HSE06@PBE predicts that CuAu-ordered GaAlAs<sub>2</sub> [P-4m2, tetragonal] (at 2 GPa) has a calculated min. direct gap of 1.997 eV.

HSE06 gives Mg<sub>2</sub>AsP<sub>7</sub> [P1, triclinic] (-2% biaxial strain in the (001) plane) a lowest optical-branch frequency at the BZ center (negative for an imaginary mode) of 124.0 1/cm.

SCAN+rVV10 predicts that Hf<sub>3</sub>Te [Pm-3n, cubic] has a V/N of 21 Å^3/atom.

SG4 predicts that Sr<sub>2</sub>ThCu<sub>2</sub>S<sub>5</sub> [C2/m, monoclinic] has an orientationally averaged effective hole mass (harmonic average) of 0.645 m0, a Voigt–Reuss–Hill shear modulus of 29.54 GPa, a polycrystalline Young's modulus (Hill) of 75.10 GPa, a Poisson's ratio from the Hill-averaged bulk and shear moduli of 0.271 and a polycrystalline longitudinal sound velocity of 4.177 km/s.

MACE-MPA-0 (machine-learned potential) gives MgCdZn<sub>3</sub>SSe<sub>4</sub> [Cm, monoclinic] a Voigt–Reuss–Hill shear modulus of 21.03 GPa, a polycrystalline Young's modulus (Hill) of 55.51 GPa, a maximum zone-centre vibrational frequency of the computational cell of 293.6 1/cm, a mixing energy relative to Mg<sub>2</sub>Zn<sub>3</sub>SSe<sub>4</sub> and Cd<sub>2</sub>Zn<sub>3</sub>SSe<sub>4</sub> in the Cm structure of 5.101 meV atom⁻¹, a Poisson's ratio from the Hill-averaged bulk and shear moduli of 0.320 and a polycrystalline longitudinal sound velocity of 4.179 km/s.

PET-OMat-S (machine-learned potential) predicts that NiAs-type palladium monotelluride (-2.25% uniaxial strain along [0001], other dimensions held) has a lowest optical-branch frequency at the BZ center (negative for an imaginary mode) of 68.46 1/cm.

MACE-MPA-0 (machine-learned potential) predicts that K2TiNbO6 [Fm-3m] has a lowest optical-branch frequency at the BZ center (negative for an imaginary mode) of -160.7 1/cm.

HISS predicts that Ti<sub>6</sub>PdPt [Pm-3, cubic] has an aggregate shear-wave velocity V<sub>S</sub> of 2.410 km/s and a Debye temperature from elastic wave velocities of 323.1 K.